Simulation summary

When a neutral vacancy on the Y sublattice (V_Y) in YPd7 [Fm-3m, no. 225] (calculated in a cell of 32 atoms) is calculated with PBEsol (remark: doubtful), the D(E) averaged from about 0.4 eV below to about 0.4 eV above E_F is 1.187 states/eV per atom.
When Al5InGa6O18 [P1, no. 1] is calculated with PBEsol, the conduction-band effective mass is 0.42 m_e.
When neutral Al on the Cu site (Al_Cu) in LiCuAl2Se4 [I-4, no. 82] (calculated in a cell of 64 atoms) is calculated with OFR2, the theoretical maximum bandgap in the neighbourhood of the Fermi energy is 1.264 eV and the theoretical energy gap between occupied and unoccupied states is 0.467 eV.
When Br at the Se position (Br_Se) (site 2 of 2) in niobium diselenide [P6_3/mmc, no. 194] (1 of 32 replaced) is calculated with r²SCAN (remark: doubtful: it includes the strain energy of another functional's geometry), the substitution energy E_sub is -0.7 eV.